| Crystal | Space group | Case | Functional | Result |
|---|---|---|---|---|
| Sr3Ge2P2 | P21/m | - | r²SCAN+rVV10 | current spin polarisation (positive for majority spin) 0.00 %; rms Fermi velocity 4.68 10⁵ m/s; ω_p,min over all directions 0.46 eV; resistivity–mean free path product 61.2 10⁻¹⁶ Ω m²; minimum ρλ over the transport axes 21.5 10⁻¹⁶ Ω m²; ρλ along the worst axis 838.3 10⁻¹⁶ Ω m² |
| Hf2TiS6 | #12 | - | an optimally tuned hybrid with spin-orbit coupling | theoretical E_g 1.29 eV |
| (01-12) rubidium lead trifluoride surface | #161 | another cut | r2SCAN meta-GGA | surface formation energy 0.22 J/m2 |
| (10-17) Mg2Al2B6O surface | #166 | - | r2SCAN meta-GGA | work function φ 4.02 eV |